Calculated properties

1. tungsten dioxydibromide (WO₂Br₂) (space group Cc, No. 9): optB86b-vdW theoretical offset of the lowest direct gap above the band gap E_g in a free-standing single layer 0.09 eV, isolated-layer ionization energy IE (work function if metallic) 6.91 eV, vacuum level difference across the freestanding monolayer 0.00 eV, theoretical band gap shift of the free-standing single layer relative to the bulk -0.05 eV, net magnetic moment per unit area of a freestanding monolayer 0 μB per nm²